When gaseous InHMe (name: hydrido(methyl)indium) is calculated with CCSD(T)//ωB97X-D3(BJ) (remark: not checked against measurements), the ionization energy without geometry relaxation is 7.14 eV, the ionization energy (adiabatic) is 6.24 eV, the EA_v is 0.89 eV, the adiabatic electron affinity E_ea is 1.33 eV and the anion VDE is 1.59 eV. We ran B2GP-PLYP-D3(BJ)//ωB97X-D3(BJ) on gaseous SiH3(NCO) (name: (isocyanato)silane) (remark: not checked against measurements) and found that its ionization energy without geometry relaxation is 11.27 eV and its ionization energy (adiabatic) is 10.91 eV.